DFT results

Y3Ti2Al9 (Immm, no. 71) by r2SCAN meta-GGA -> formation energy per atom -0.45 eV atom⁻¹
TlCu2ZrF8 (C2/m, no. 12) by r2SCAN+U -> formation energy per atom -2.62 eV atom⁻¹
La2Mg2In (C2/m, no. 12) by r2SCAN meta-GGA -> formation energy per atom -0.30 eV atom⁻¹
Cd2SiS4 (I-42m) by r2SCAN+rVV10 -> formation energy per atom -0.79 eV atom⁻¹